With DFT (PBEsol), we obtain for a nanosheet of tin selenide (on the lattice of GeSe) a theoretical minimum direct band gap of 1.107 eV.
Calculations on tetragonal spinel lithium zinc niobate (+1.6% uniaxial strain along [001]) with vdW-DF-cx yield a theoretical band-gap energy of 2.94 eV.
Calculations on Ti₄CN₃ in R3̄m, no. 166 with DFT (PBEsol) yield a near-Fermi-level density of states (DOS, window half-width ≈ 0.2 eV) of 0.354 states/eV per atom.
With DFT (PBE), we obtain for a nanosheet of ordered PtSe₀.₂₅S₁.₇₅ (+1% biaxial strain in its plane) a hole effective mass m_h* harmonically averaged over directions of 0.842 m_e, a strain-induced change in total energy of 2.116 meV/atom and an average in-plane stress (tensile positive) of 1.029 N/m.